- lead-doped 4H-SiC (P6_3mc) containing 1.3×10²¹ cm⁻³ of substitutional Pb_C (2.78% of that sublattice), periodic array of neutral dopants, site beside 4 Si (hexagonal), at the undoped r2SCAN lattice, site symmetry 3m, no spin-orbit coupling: TASK on r2SCAN geometries (remark: not checked against measurements; another form is close in energy, and other methods may prefer it) computed mean energy of the third-lowest impurity band in the gap (above the valence band edge) 1.57 eV, computed bottom of the third-lowest impurity band in the gap (above the valence band edge) 1.17 eV, computed top of the third-lowest impurity band in the gap (above the valence band edge) 1.89 eV, filling of the third-lowest impurity band in the gap 100 %, share on Pb of the third-lowest impurity band in the gap 33 %, share on Pb's neighbors of the third-lowest impurity band in the gap 21 %